Simulation summary

| compound | symmetry | case | method | remark | highest stable charge state [e] | lowest stable charge state [e] |
|---|---|---|---|---|---|---|
| molybdenite (MoS2) | P6_3/mmc | Cl at an interstitial site (Cl_i) | HSE06 | a lower state may be missing; this method missed its lab check | 1 | -1 |